Calculated properties

MoNbSe4 (R3m); rev-vdW-DF2; volume: 21.1 Å³ per atom
Co4GePtSi4V2 (I4mm), at p = 7.5 GPa; DFT-r2SCAN; average DOS within approximately ±0.4 eV of the Fermi level: 0.397 states/eV per atom; electron spin polarization in an energy window around EF: 25.43 %; largest atomic spin magnetic moment: 0.720 μ_B
Ti2V2C3 (R3m), -2% biaxial strain in the (0001) plane; GFN1-xTB (tight binding); E_strain: 6.849 meV per atom; mean biaxial stress (tension positive): -6.838 GPa
O8Si3Zr (Cmmm); DFT-PBEsol; volume: 9.1 Å³ per atom